First-principles data

## EuNaGeO4 (Pnma, #62), 151Eu Mössbauer effect
r²SCAN results
isomer shift against EuF3 (Eu): 1.9 mm/s